Relaxed structures from a DFT study of interstitial Mn in B4C (Cm)

They can include metastable forms and reference structures, such as a clean host or a free molecule. Learned potentials proposed many of the starting structures, and made any amorphous part.

A periodic cell (B252C63Mn, charge +3, net moment 4 μB), relaxed in r2SCAN:
316
Lattice="1.4589 0 13.2618 -10.6971 -8.391 -4.4211 10.6971 -8.391 4.4211" pbc="T T T"
B -8.326 -9.292 -3.072
B -8.327 -7.491 -3.072
B -5.392 -9.772 -2.139
B -5.393 -7.012 -2.139
B -4.493 -11.184 -1.627
B -8.882 -8.391 -1.626
B -4.492 -5.602 -1.628
B -6.3 -11.191 -1.514
B -6.299 -5.593 -1.515
C -5.249 -8.391 -1.333
B -2.213 -11.214 -0.814
B -6.594 -8.392 -0.839
B -2.212 -5.568 -0.814
C -3.558 -11.185 -0.337
C -7.93 -8.391 -0.338
C -3.558 -5.598 -0.339
C -2.646 -13.985 -0.023
B -0.002 -11.185 0.003
B -4.386 -8.392 0.001
C -2.657 -8.392 -0.027
B -0.002 -5.598 0.003
C -2.646 -2.797 -0.024
B 0.861 -15.344 0.53
B -3.507 -12.552 0.527
B 0.868 -12.622 0.526
B -7.881 -9.751 0.524
B -3.509 -9.828 0.526
B 0.87 -9.75 0.525
B -7.881 -7.031 0.524
B -3.509 -6.955 0.525
B 0.87 -7.033 0.525
B -3.507 -4.231 0.526
B 0.868 -4.161 0.526
B 0.862 -1.439 0.53
B -1.996 -14.883 1.346
B -1.995 -13.083 1.345
B 2.38 -12.084 1.342
B -6.373 -10.287 1.345
B 2.382 -10.284 1.342
B -1.997 -9.292 1.343
B -1.997 -7.49 1.343
B -6.373 -6.495 1.344
B 2.382 -6.499 1.342
B 2.38 -4.699 1.342
B -1.995 -3.699 1.345
B -1.996 -1.899 1.346
B -0.579 -15.873 1.438
B -0.573 -12.095 1.435
B -0.573 -10.277 1.436
B -4.953 -9.301 1.433
B -4.953 -7.481 1.433
B -0.573 -6.506 1.435
B -0.574 -4.688 1.434
B -0.578 -0.91 1.438
B 0.939 -15.359 2.278
B -3.432 -12.564 2.275
B 0.947 -12.611 2.273
B 5.332 -12.563 2.272
B -7.809 -9.766 2.273
B -3.433 -9.814 2.274
B 0.947 -9.765 2.274
B 5.322 -9.815 2.275
B -7.809 -7.016 2.272
B -3.434 -6.968 2.274
B 0.947 -7.017 2.273
B 5.321 -6.969 2.275
B -3.432 -4.218 2.274
B 0.946 -4.171 2.273
B 5.33 -4.221 2.274
B 0.939 -1.423 2.277
B -2.557 -13.984 2.793
B 1.824 -11.187 2.791
B -2.558 -8.391 2.792
B 6.197 -8.392 2.794
B 1.823 -5.595 2.791
B -2.557 -2.798 2.792
B 0.03 -11.19 2.901
B -4.359 -8.391 2.898
B 4.401 -8.392 2.905
B 0.03 -5.592 2.9
C 1.076 -13.983 3.099
C -3.299 -11.185 3.103
C 5.454 -11.195 3.096
C -7.688 -8.391 3.099
C 1.087 -8.391 3.099
C -3.299 -5.597 3.102
C 5.453 -5.589 3.098
C 1.076 -2.799 3.099
B -0.268 -13.995 3.57
B -4.651 -11.209 3.553
B 4.111 -11.18 3.579
B -9.037 -8.391 3.563
B -0.257 -8.391 3.555
B 8.478 -8.391 3.581
B -4.651 -5.573 3.553
B 4.111 -5.603 3.58
B -0.269 -2.786 3.569
C -1.606 -13.985 4.083
C -5.986 -11.194 4.079
C 2.771 -11.187 4.081
C -1.596 -8.391 4.082
C 7.14 -8.391 4.086
C -5.986 -5.589 4.079
C 2.77 -5.595 4.081
C -1.607 -2.796 4.082
B 1.945 -13.986 4.419
C 3.679 -13.985 4.397
B -2.417 -11.194 4.409
C -0.685 -11.194 4.394
B 6.319 -11.189 4.422
B -6.833 -8.391 4.418
C -5.112 -8.391 4.381
B 1.954 -8.391 4.421
C 3.684 -8.391 4.395
B 10.683 -8.391 4.426
B -2.417 -5.588 4.408
C -0.685 -5.587 4.393
B 6.319 -5.594 4.422
B 1.945 -2.796 4.418
C 3.679 -2.797 4.397
B -1.55 -12.632 4.942
B 2.819 -12.548 4.942
B -5.982 -9.848 4.939
B -1.526 -9.758 4.935
B 2.828 -9.827 4.943
B 7.192 -9.752 4.947
B -1.525 -7.022 4.933
B 2.828 -6.955 4.943
B 7.192 -7.031 4.948
B -5.982 -6.934 4.939
B 2.819 -4.235 4.942
B -1.55 -4.149 4.941
B -4.497 -9.338 5.721
B -4.497 -7.443 5.722
B -0.051 -15.882 5.766
B 4.327 -13.085 5.764
B -0.04 -12.098 5.761
B -2.996 -10.327 5.84
B -0.02 -10.297 5.757
B 4.337 -9.291 5.761
B 4.337 -7.491 5.761
B -2.994 -6.455 5.839
B -0.019 -6.483 5.755
B -0.04 -4.683 5.76
B 4.327 -3.697 5.764
B -0.05 -0.9 5.766
B 1.372 -14.895 5.853
B 1.379 -13.08 5.852
B -2.997 -12.113 5.86
B 5.748 -12.099 5.856
B 5.751 -10.282 5.855
B -7.4 -9.302 5.861
B 1.391 -9.3 5.855
B -7.401 -7.481 5.862
B 1.392 -7.482 5.855
B 5.752 -6.501 5.855
B -2.997 -4.669 5.858
B 5.747 -4.684 5.857
B 1.379 -3.702 5.852
B 1.372 -1.887 5.853
B -1.476 -12.629 6.696
B 2.891 -12.562 6.692
B -5.897 -9.828 6.708
B -1.402 -9.789 6.724
B 2.906 -9.815 6.691
B 7.266 -9.766 6.696
B -5.898 -6.954 6.708
B -1.401 -6.989 6.72
B 2.906 -6.967 6.691
B 7.267 -7.016 6.696
B -1.476 -4.152 6.694
B 2.891 -4.22 6.692
Mn -3.014 -8.392 6.799
B 3.76 -13.984 7.208
B -0.589 -11.217 7.22
B 3.783 -8.391 7.208
B -0.589 -5.563 7.219
B 3.76 -2.798 7.208
B 1.967 -13.986 7.326
B -2.393 -11.213 7.338
B 6.344 -11.188 7.327
B -6.818 -8.391 7.343
B -5.044 -8.391 7.284
B 1.998 -8.391 7.319
B 10.715 -8.392 7.33
B -2.393 -5.567 7.335
B 6.344 -5.595 7.328
B 1.967 -2.796 7.326
C -1.356 -13.989 7.521
C -5.747 -11.194 7.522
C 3.034 -11.187 7.516
C 7.398 -8.391 7.518
C -5.748 -5.588 7.522
C 3.035 -5.595 7.516
C -1.355 -2.792 7.521
C -1.297 -8.385 7.576
B 1.696 -11.21 7.986
B 6.057 -8.391 7.998
B 1.696 -5.572 7.986
C 0.355 -11.199 8.504
C 4.718 -8.391 8.505
C 0.355 -5.584 8.504
C -3.96 -8.393 8.566
B -0.487 -13.991 8.842
C 1.246 -13.989 8.819
B -4.88 -11.204 8.838
C -3.14 -11.209 8.809
B 3.892 -11.185 8.842
C 5.623 -11.186 8.82
C -7.521 -8.391 8.827
B -0.378 -8.393 8.832
C 1.306 -8.391 8.823
B 8.263 -8.391 8.841
C 9.996 -8.391 8.82
B -4.88 -5.579 8.836
C -3.141 -5.571 8.806
B 3.892 -5.597 8.843
C 5.623 -5.596 8.82
B -0.486 -2.792 8.841
C 1.247 -2.793 8.819
B -2.308 -8.364 8.936
B 0.381 -15.425 9.369
B -3.992 -12.636 9.362
B 0.392 -12.561 9.369
B 4.761 -12.619 9.366
B 0.412 -9.856 9.363
B -4.014 -9.779 9.372
B 9.136 -9.825 9.367
B 4.763 -9.748 9.369
B -4.018 -7.006 9.372
B 4.763 -7.034 9.369
B 9.136 -6.957 9.367
B 0.414 -6.929 9.362
B 0.393 -4.222 9.368
B 4.761 -4.164 9.366
B -3.992 -4.147 9.361
B 0.381 -1.357 9.369
B -2.519 -10.298 10.146
B -2.522 -6.49 10.138
B 1.883 -14.885 10.191
B 1.896 -13.087 10.191
B -2.472 -12.099 10.179
B 6.269 -12.084 10.188
B 6.271 -10.285 10.189
B -1.061 -9.29 10.235
B 1.899 -9.301 10.186
B -1.059 -7.499 10.233
B 1.899 -7.481 10.186
B 6.271 -6.497 10.189
B -2.471 -4.685 10.176
B 6.268 -4.698 10.189
B 1.897 -3.695 10.191
B 1.883 -1.897 10.191
B -1.062 -14.895 10.275
B -1.054 -13.08 10.272
B 3.316 -12.096 10.275
B -5.451 -10.285 10.278
B 3.321 -10.282 10.28
B 7.692 -9.299 10.275
B 7.692 -7.483 10.275
B -5.452 -6.498 10.278
B 3.321 -6.5 10.28
B 3.316 -4.686 10.275
B -1.053 -3.704 10.27
B -1.062 -1.888 10.275
B 0.452 -15.409 11.119
B 0.456 -12.566 11.116
B 4.831 -12.605 11.113
B 0.462 -9.829 11.122
B 4.833 -9.763 11.12
B 9.21 -9.809 11.114
B 0.462 -6.953 11.121
B 4.833 -7.019 11.12
B 9.209 -6.972 11.115
B 0.457 -4.216 11.115
B 4.831 -4.177 11.114
B 0.452 -1.374 11.119
B 1.327 -13.986 11.637
B 5.71 -11.186 11.635
B 1.314 -8.391 11.639
B 10.082 -8.391 11.634
B 5.71 -5.596 11.636
B 1.327 -2.797 11.637
B -0.468 -13.985 11.748
B 3.912 -11.188 11.749
B -0.485 -8.392 11.745
B 8.286 -8.391 11.747
B 3.912 -5.595 11.748
B -0.468 -2.798 11.747
C 0.579 -11.188 11.94
C 4.958 -8.391 11.948
C 0.58 -5.594 11.939
B 3.604 -13.964 12.428
B 7.998 -11.157 12.42
B 3.616 -8.391 12.426
B 7.998 -5.624 12.42
B 3.605 -2.819 12.428
C 2.27 -13.985 12.929
C 6.659 -11.184 12.924
C 2.266 -8.391 12.917
C 11.027 -8.391 12.927
C 6.659 -5.598 12.924
C 2.27 -2.798 12.928
C 3.189 -11.186 13.236
C 7.566 -8.391 13.24
C 3.189 -5.597 13.236
B 5.833 -8.391 13.264
B 6.706 -9.824 13.79
B 6.706 -6.959 13.79
B 8.216 -9.291 14.608
B 8.215 -7.491 14.609
B 5.26 -13.073 14.693
B 5.263 -9.299 14.696
B 5.263 -7.484 14.696
B 5.26 -3.711 14.694
C 11.279 -8.391 16.364

A periodic cell (B252C63Mn, charge +1, net moment 4 μB), relaxed in r2SCAN:
316
Lattice="1.4589 0 13.2618 -10.6971 -8.391 -4.4211 10.6971 -8.391 4.4211" pbc="T T T"
B -8.287 -9.156 -3.107
B -8.327 -7.428 -3.071
B -5.32 -9.754 -2.143
B -5.375 -7.012 -2.149
B -4.453 -11.188 -1.626
B -8.895 -8.346 -1.621
B -4.5 -5.592 -1.632
B -6.238 -11.188 -1.506
B -6.295 -5.587 -1.518
C -5.236 -8.388 -1.318
B -2.228 -5.598 -0.859
B -2.19 -11.188 -0.838
B -6.58 -8.373 -0.839
C -3.528 -11.188 -0.331
C -7.929 -8.384 -0.35
C -3.558 -5.593 -0.337
B -0.031 -16.744 -0.009
C -2.642 -13.981 -0.025
B -4.37 -8.39 0.005
C -2.642 -8.396 -0.025
B -0.031 -5.632 -0.01
C -2.649 -2.798 -0.028
B 0.86 -15.314 0.516
B 0.873 -12.618 0.521
B -3.499 -12.547 0.527
B -3.5 -9.829 0.528
B 0.874 -9.759 0.52
B -7.877 -9.746 0.519
B 0.86 -7.062 0.517
B -7.878 -7.022 0.523
B -3.504 -6.955 0.524
B -3.514 -4.233 0.524
B 0.792 -4.202 0.506
B 0.793 -1.392 0.507
B -2.003 -14.872 1.342
B -1.994 -13.08 1.346
B 2.383 -12.088 1.342
B -6.367 -10.285 1.339
B 2.383 -10.289 1.342
B -1.995 -9.296 1.347
B -2.003 -7.505 1.342
B -6.368 -6.494 1.341
B 2.41 -4.829 1.312
B -2.009 -3.701 1.343
B -2.008 -1.893 1.342
B -0.589 -15.841 1.432
B -0.572 -12.095 1.43
B -0.571 -10.28 1.43
B -4.945 -9.301 1.433
B -4.947 -7.483 1.432
B 2.37 -6.557 1.351
B -0.589 -6.536 1.432
B -0.615 -4.728 1.438
Mn 2.152 -2.797 1.408
B -0.614 -0.867 1.438
B 0.928 -15.322 2.276
B -3.431 -12.561 2.276
B 0.944 -12.603 2.271
B 5.325 -12.559 2.271
B -7.804 -9.763 2.269
B -3.432 -9.815 2.277
B 0.945 -9.773 2.269
B 5.324 -9.817 2.272
B 0.927 -7.054 2.277
B -7.806 -7.016 2.271
B -3.432 -6.97 2.272
B 5.323 -6.972 2.271
B -3.44 -4.221 2.274
B 0.866 -4.243 2.3
B 5.376 -4.231 2.279
B 0.867 -1.351 2.302
B -2.559 -13.983 2.792
B 1.822 -11.188 2.788
B -2.559 -8.393 2.792
B 6.197 -8.393 2.789
B 1.802 -5.639 2.8
B -2.569 -2.797 2.787
B 0.023 -11.187 2.898
B -4.354 -8.39 2.904
B 4.402 -8.396 2.903
B -0.002 -5.638 2.918
C 1.067 -13.965 3.106
C -3.303 -11.188 3.101
C 5.45 -11.188 3.098
C -7.676 -8.391 3.095
C 1.067 -8.411 3.105
C -3.304 -5.596 3.098
C 5.461 -5.597 3.103
C 1.045 -2.797 3.127
B -0.274 -13.963 3.587
B -4.645 -11.188 3.58
B 4.107 -11.188 3.574
B -9.017 -8.388 3.578
B -0.274 -8.413 3.587
B 8.47 -8.387 3.563
B -4.647 -5.597 3.576
B 4.117 -5.612 3.582
B -0.309 -2.798 3.581
C -1.614 -13.984 4.083
C -5.986 -11.188 4.077
C 2.769 -11.188 4.079
C -1.614 -8.392 4.083
C 7.139 -8.391 4.084
C -5.985 -5.594 4.079
C 2.768 -5.6 4.071
C -1.634 -2.797 4.087
B 1.945 -13.978 4.42
C 3.679 -13.981 4.393
B -2.43 -11.187 4.419
C -0.695 -11.189 4.391
B 6.315 -11.188 4.42
B -6.808 -8.394 4.42
C -5.075 -8.392 4.393
B 1.945 -8.397 4.42
C 3.679 -8.396 4.393
B -2.44 -5.597 4.423
C -0.709 -5.608 4.402
B 6.327 -5.594 4.426
B 1.945 -2.796 4.44
C 3.689 -2.797 4.392
B -1.557 -12.621 4.942
B 2.82 -12.546 4.944
B -5.935 -9.829 4.946
B -1.556 -9.755 4.941
B 2.818 -9.83 4.945
B 7.185 -9.752 4.944
B -5.933 -6.956 4.94
B -1.566 -7.036 4.948
B 2.821 -6.963 4.943
B 7.192 -7.03 4.945
B -1.565 -4.163 4.949
B 2.818 -4.238 4.939
B -0.049 -15.878 5.763
B 4.327 -13.085 5.762
B -0.043 -12.088 5.757
B -0.042 -10.288 5.756
B -4.425 -9.291 5.763
B 4.326 -9.291 5.762
B -7.377 -7.482 5.848
B -4.426 -7.491 5.76
B 4.33 -7.491 5.761
B -0.05 -6.499 5.764
B -0.051 -4.697 5.762
B 4.329 -3.7 5.76
B -0.052 -0.898 5.762
B 1.373 -14.891 5.851
B 1.378 -13.074 5.852
B -2.999 -12.097 5.852
B 5.743 -12.096 5.853
B -2.998 -10.278 5.853
B 5.744 -10.279 5.853
B -7.378 -9.303 5.855
B 1.377 -9.301 5.852
B 1.374 -7.484 5.851
B -3.006 -6.506 5.855
B 5.749 -6.501 5.853
B -3.006 -4.689 5.857
B 5.752 -4.683 5.854
B 1.372 -3.708 5.852
B 1.373 -1.885 5.853
B -1.476 -12.61 6.687
B 2.894 -12.562 6.692
B -5.859 -9.821 6.694
B -1.474 -9.766 6.686
B 2.893 -9.813 6.693
B 7.258 -9.763 6.694
B -5.86 -6.968 6.689
B -1.484 -7.019 6.694
B 2.892 -6.968 6.691
B 7.264 -7.015 6.694
B -1.485 -4.174 6.694
B 2.892 -4.222 6.69
B 3.767 -13.986 7.209
B -0.596 -11.188 7.202
B -4.986 -8.392 7.206
B 3.767 -8.391 7.208
B -0.609 -5.596 7.21
B 3.766 -2.797 7.207
B 1.972 -13.984 7.322
B -2.383 -11.187 7.315
B 6.336 -11.187 7.324
B -6.786 -8.387 7.313
B 1.972 -8.39 7.322
B 10.695 -8.346 7.339
B -2.407 -5.597 7.325
B 6.343 -5.593 7.325
B 1.97 -2.796 7.323
C -1.342 -13.981 7.514
C -5.714 -11.188 7.507
C 3.026 -11.188 7.516
C -1.342 -8.395 7.514
C 7.393 -8.389 7.519
C -5.729 -5.594 7.517
C 3.021 -5.593 7.516
C -1.355 -2.797 7.513
B 1.684 -11.188 7.992
B -2.687 -8.374 7.974
B 6.05 -8.388 7.997
B 1.68 -5.596 7.999
C 0.346 -11.188 8.496
C -4.022 -8.381 8.49
C 4.712 -8.392 8.5
C 0.34 -5.594 8.5
B -0.479 -13.984 8.837
C 1.252 -13.986 8.813
B -4.801 -11.188 8.801
C -3.076 -11.188 8.81
B 3.891 -11.188 8.84
C 5.621 -11.189 8.815
C -7.532 -8.352 8.8
B -0.478 -8.391 8.837
C 1.252 -8.391 8.812
B 8.257 -8.387 8.844
C 9.988 -8.379 8.822
B -4.86 -5.588 8.837
C -3.128 -5.593 8.816
B 3.889 -5.59 8.84
C 5.622 -5.595 8.814
B -0.489 -2.797 8.838
C 1.245 -2.798 8.814
B -3.93 -12.633 9.343
B -3.929 -9.743 9.343
B 0.389 -15.421 9.361
B 4.762 -12.624 9.364
B 0.397 -12.549 9.358
B 0.396 -9.828 9.359
B 4.764 -9.752 9.363
B 9.13 -9.822 9.37
B -3.987 -7.026 9.363
B 0.391 -6.955 9.36
B 4.762 -7.03 9.361
B 9.133 -6.95 9.368
B -3.986 -4.154 9.363
B 0.386 -4.232 9.362
B 4.764 -4.156 9.366
B 0.387 -1.362 9.361
B 1.9 -14.886 10.18
B 1.903 -13.085 10.178
B -2.438 -12.087 10.18
B 6.272 -12.089 10.183
B -2.438 -10.29 10.18
B 6.273 -10.288 10.182
B 1.903 -9.291 10.178
B 1.901 -7.491 10.179
B -2.477 -6.494 10.184
B 6.271 -6.494 10.181
B -2.479 -4.692 10.182
B 6.273 -4.695 10.183
B 1.897 -3.697 10.184
B 1.898 -1.898 10.184
B -1.054 -14.891 10.269
B -1.037 -13.077 10.271
B 3.321 -12.097 10.272
B 3.322 -10.279 10.272
B -5.311 -10.208 10.266
B -1.038 -9.299 10.27
B 7.69 -9.296 10.278
B -1.054 -7.485 10.27
B 7.692 -7.478 10.276
B -5.428 -6.484 10.273
B 3.32 -6.502 10.268
B 3.319 -4.681 10.275
B -1.061 -3.705 10.269
B -1.061 -1.888 10.269
B 0.46 -15.402 11.107
B 0.471 -12.561 11.107
B 4.837 -12.609 11.112
B 0.469 -9.815 11.108
B 4.838 -9.766 11.111
B 9.21 -9.811 11.115
B 0.461 -6.974 11.107
B 4.836 -7.018 11.11
B 9.214 -6.966 11.114
B 0.453 -4.22 11.109
B 4.839 -4.164 11.114
B 0.454 -1.373 11.108
B 1.339 -13.982 11.624
B 5.713 -11.188 11.629
B 1.339 -8.395 11.624
B 10.088 -8.39 11.631
B 5.711 -5.594 11.627
B 1.32 -2.797 11.62
B -0.457 -13.981 11.742
B 3.916 -11.187 11.743
B -0.457 -8.394 11.742
B 8.29 -8.387 11.746
B 3.911 -5.597 11.733
B -0.471 -2.796 11.738
C 0.603 -11.188 11.931
C 4.967 -8.391 11.938
C 0.576 -5.6 11.932
B 3.622 -13.971 12.402
B 8 -11.188 12.412
B 3.622 -8.405 12.402
B 8.01 -5.611 12.395
B 3.691 -2.803 12.603
C 2.284 -13.97 12.914
C 6.662 -11.188 12.919
C 2.284 -8.406 12.915
C 11.037 -8.391 12.921
C 6.675 -5.605 12.911
C 2.253 -2.797 12.908
C 3.194 -11.189 13.236
C 7.569 -8.394 13.237
C 3.164 -5.635 13.221
B 1.46 -11.188 13.258
B 5.836 -8.396 13.258
B 6.709 -9.831 13.785
B 6.711 -6.959 13.783
B 8.217 -9.293 14.604
B 8.22 -7.491 14.604
B 5.268 -13.068 14.692
B 5.267 -9.308 14.692
B 5.269 -7.501 14.695
B 5.386 -3.777 14.686
C 11.274 -8.385 16.353

A periodic cell (B252C63Mn, charge -1, net moment 2 μB), relaxed in r2SCAN:
316
Lattice="1.4589 0 13.2618 -10.6971 -8.391 -4.4211 10.6971 -8.391 4.4211" pbc="T T T"
B -8.311 -9.285 -3.068
B -8.32 -7.484 -3.088
B -5.385 -7.029 -2.188
B -5.38 -9.76 -2.138
B -4.512 -5.554 -1.686
B -6.432 -5.466 -1.66
B -4.502 -11.186 -1.628
B -8.866 -8.384 -1.614
B -6.299 -11.177 -1.513
C -5.266 -8.414 -1.333
B -2.214 -11.191 -0.846
B -2.243 -5.606 -0.833
B -6.558 -8.084 -0.654
C -3.548 -11.199 -0.336
C -7.962 -8.394 -0.318
C -3.578 -5.581 -0.325
Mn -5.566 -6.506 -0.059
C -2.644 -13.989 -0.02
B -4.385 -8.428 0.007
C -2.641 -8.398 -0.013
B -0.011 -5.591 0.001
C -2.653 -2.796 -0.027
B 0.864 -15.348 0.523
B -3.502 -12.555 0.528
B 0.872 -12.62 0.519
B -3.487 -9.848 0.538
B -7.875 -9.734 0.52
B 0.871 -9.746 0.52
B -7.83 -7.04 0.543
B 0.872 -7.024 0.522
B -3.505 -4.217 0.527
B 0.867 -4.154 0.525
B 0.872 -1.432 0.529
B -3.491 -6.975 0.571
B -1.995 -14.89 1.347
B -1.991 -13.089 1.347
B 2.382 -12.071 1.315
B 2.382 -10.277 1.336
B 2.382 -6.486 1.341
B 2.38 -4.686 1.343
B -1.997 -3.697 1.346
B -2.001 -1.897 1.343
B -0.577 -15.878 1.43
B -0.567 -12.095 1.431
B -6.366 -10.296 1.352
B -0.562 -10.281 1.43
B -1.973 -9.309 1.352
B -1.97 -7.508 1.364
B -0.565 -6.505 1.437
B -0.574 -4.685 1.436
B -0.576 -0.911 1.432
B -4.907 -9.365 1.469
B -4.918 -7.583 1.613
B -6.332 -6.646 1.678
B 0.94 -15.358 2.27
B -3.427 -12.573 2.278
B 0.953 -12.608 2.268
B -3.393 -9.852 2.288
B -7.806 -9.774 2.276
B 0.951 -9.763 2.268
B 5.313 -9.805 2.271
B -7.854 -7.031 2.33
B -3.374 -7.008 2.315
B 0.951 -7.011 2.271
B 5.32 -6.963 2.275
B -3.438 -4.228 2.274
B 0.943 -4.167 2.274
B 5.319 -4.214 2.279
B 0.946 -1.414 2.277
B -2.558 -13.991 2.795
B 1.827 -11.181 2.783
B -2.504 -8.421 2.807
B 6.192 -8.388 2.79
B 1.821 -5.588 2.789
B -2.563 -2.8 2.79
B 0.03 -11.187 2.903
B 4.394 -8.384 2.901
B 0.024 -5.593 2.903
B -4.298 -8.445 2.956
C 1.038 -13.98 3.09
C -3.284 -11.214 3.116
C 5.43 -11.185 3.083
C -7.698 -8.43 3.138
C 1.084 -8.385 3.091
C -3.316 -5.609 3.105
C 5.451 -5.592 3.104
C 1.076 -2.794 3.102
B -0.294 -13.987 3.576
B -4.636 -11.19 3.571
B 4.089 -11.201 3.581
B -9.037 -8.396 3.595
B -0.251 -8.398 3.581
B 8.479 -8.392 3.579
B -4.669 -5.607 3.57
B 4.108 -5.58 3.576
B -0.266 -2.789 3.575
C -1.624 -13.987 4.094
C -5.976 -11.189 4.082
C 2.753 -11.148 4.089
C -1.578 -8.402 4.106
C 7.139 -8.393 4.083
C -5.99 -5.575 4.125
C 2.769 -5.587 4.079
C -1.608 -2.794 4.077
C 3.549 -13.785 4.18
B 1.927 -13.984 4.412
B -2.424 -11.198 4.436
C -0.693 -11.192 4.405
B 6.299 -11.192 4.415
B -6.803 -8.4 4.43
C -5.059 -8.408 4.417
B 1.942 -8.377 4.421
C 3.675 -8.38 4.397
B 10.689 -8.393 4.421
B -2.439 -5.593 4.422
C -0.7 -5.595 4.393
B 6.319 -5.595 4.425
B 1.951 -2.789 4.425
C 3.683 -2.791 4.402
B 2.801 -12.522 4.934
B 2.809 -9.805 4.944
B 7.18 -9.756 4.943
B -1.555 -7.031 4.949
B 7.19 -7.033 4.949
B 2.816 -6.945 4.944
B -1.558 -4.157 4.938
B 2.818 -4.228 4.946
B -1.556 -12.628 4.958
B -5.932 -9.833 4.955
B -1.551 -9.76 4.958
B -5.93 -6.96 4.952
B 4.334 -13.168 5.75
B -0.043 -15.874 5.764
B -0.044 -12.092 5.777
B -0.045 -10.291 5.774
B -4.425 -9.3 5.781
B 4.321 -9.283 5.765
B -4.422 -7.499 5.774
B 4.324 -7.483 5.763
B -0.048 -6.487 5.765
B -3.003 -4.679 5.849
B -0.047 -4.689 5.759
B 4.323 -3.701 5.769
B -0.045 -0.898 5.765
B 1.378 -14.884 5.852
B 1.371 -13.072 5.862
B -2.998 -12.098 5.866
B 5.733 -12.11 5.856
B -3 -10.284 5.865
B 5.736 -10.284 5.853
B -7.376 -9.304 5.862
B 1.371 -9.289 5.857
B -7.377 -7.488 5.857
B 1.372 -7.472 5.853
B -3 -6.504 5.853
B 5.748 -6.503 5.857
B 5.749 -4.686 5.859
B 1.375 -3.706 5.852
B 1.379 -1.89 5.858
B -1.483 -12.612 6.705
B 2.907 -12.563 6.682
B -5.864 -9.817 6.705
B -1.483 -9.769 6.702
B 2.888 -9.805 6.694
B 7.258 -9.77 6.692
B -5.862 -6.973 6.69
B -1.481 -7.012 6.693
B 2.888 -6.962 6.693
B 7.264 -7.021 6.697
B -1.481 -4.167 6.684
B 2.886 -4.222 6.696
B -0.608 -11.19 7.22
B -4.988 -8.396 7.219
B 3.762 -8.382 7.209
B -0.608 -5.588 7.206
B 3.763 -2.803 7.215
B 1.95 -13.976 7.339
B 3.734 -13.984 7.276
B -2.405 -11.19 7.335
B 6.334 -11.192 7.322
B -6.785 -8.392 7.331
B 1.966 -8.383 7.324
B 10.722 -8.386 7.32
B -2.4 -5.589 7.31
B 6.344 -5.597 7.326
B 1.968 -2.801 7.325
C -1.36 -13.987 7.527
C -5.735 -11.191 7.53
C 3.025 -11.181 7.512
C -1.356 -8.387 7.519
C 7.393 -8.396 7.521
C -5.736 -5.585 7.483
C 3.02 -5.594 7.524
C -1.345 -2.797 7.515
B 1.679 -11.206 7.979
B -2.697 -8.393 7.999
B 6.05 -8.389 7.996
B 1.675 -5.588 7.994
C 0.345 -11.187 8.508
C -4.036 -8.395 8.501
C 4.711 -8.382 8.499
C 0.337 -5.59 8.5
C 1.233 -13.976 8.823
B -4.862 -11.186 8.85
C -3.128 -11.191 8.822
B 3.883 -11.175 8.838
C 5.617 -11.181 8.815
C -7.514 -8.392 8.818
B -0.488 -8.389 8.842
C 1.244 -8.386 8.816
B 8.265 -8.391 8.843
C 10 -8.388 8.817
B -4.849 -5.584 8.782
C -3.121 -5.582 8.778
B 3.889 -5.59 8.844
C 5.622 -5.595 8.82
B -0.483 -2.792 8.84
C 1.248 -2.795 8.819
B -0.494 -13.98 8.851
B -3.991 -7.024 9.342
B -3.966 -4.138 9.302
B 0.378 -15.415 9.371
B -3.989 -12.622 9.37
B 4.759 -12.606 9.378
B 0.381 -12.546 9.373
B -3.988 -9.752 9.375
B 0.385 -9.825 9.365
B 9.139 -9.824 9.366
B 4.759 -9.742 9.361
B 0.382 -6.95 9.364
B 4.759 -7.027 9.368
B 9.136 -6.957 9.37
B 0.386 -4.229 9.365
B 4.767 -4.156 9.366
B 0.383 -1.354 9.367
B 1.893 -14.885 10.185
B 1.893 -13.082 10.187
B -2.482 -12.088 10.19
B 6.269 -12.074 10.185
B -2.486 -10.289 10.19
B 6.267 -10.277 10.179
B 1.892 -9.283 10.183
B 1.891 -7.483 10.185
B -5.446 -6.482 10.195
B -2.484 -6.48 10.156
B 6.269 -6.494 10.188
B -2.475 -4.677 10.151
B 6.274 -4.693 10.189
B 1.892 -3.697 10.188
B 1.895 -1.896 10.187
B -1.061 -14.888 10.282
B -1.062 -13.072 10.283
B 3.312 -12.081 10.273
B -5.433 -10.276 10.282
B 3.315 -10.266 10.271
B -1.062 -9.299 10.273
B 7.693 -9.298 10.273
B -1.065 -7.477 10.269
B 7.692 -7.483 10.277
B 3.315 -6.497 10.276
B 3.32 -4.68 10.275
B -1.058 -3.699 10.266
B -1.06 -1.885 10.274
B 0.457 -15.404 11.118
B 0.459 -12.559 11.119
B 4.829 -12.592 11.109
B 0.457 -9.808 11.112
B 4.832 -9.754 11.109
B 9.213 -9.811 11.113
B 0.45 -6.965 11.115
B 4.831 -7.011 11.117
B 9.211 -6.967 11.116
B 0.45 -4.219 11.116
B 4.837 -4.168 11.116
B 0.456 -1.373 11.114
B 1.337 -13.984 11.634
B 5.707 -11.17 11.623
B 1.329 -8.384 11.63
B 10.082 -8.388 11.631
B 5.708 -5.592 11.634
B 1.33 -2.797 11.633
B 3.908 -11.175 11.741
B -0.469 -8.389 11.748
B 8.288 -8.389 11.744
B 3.911 -5.588 11.745
B -0.468 -2.796 11.743
B -0.462 -13.982 11.751
C 0.587 -11.181 11.939
C 4.961 -8.384 11.942
C 0.564 -5.591 11.948
B 3.628 -13.988 12.414
B 8.006 -11.172 12.396
B 3.617 -8.386 12.415
B 7.994 -5.589 12.422
B 3.62 -2.79 12.429
C 2.288 -13.984 12.921
C 6.667 -11.156 12.893
C 2.279 -8.384 12.92
C 11.015 -8.383 12.93
C 6.655 -5.59 12.924
C 2.277 -2.794 12.924
C 3.184 -11.175 13.229
C 7.568 -8.382 13.238
C 3.186 -5.588 13.235
B 1.456 -11.183 13.259
B 5.834 -8.379 13.261
B 6.706 -9.815 13.78
B 6.709 -6.947 13.788
B 5.266 -13.034 14.589
B 8.213 -9.287 14.606
B 8.216 -7.485 14.61
B 5.262 -9.29 14.687
B 5.263 -7.473 14.693
B 5.264 -3.703 14.698
B 6.783 -12.523 15.456
C 11.278 -8.39 16.361
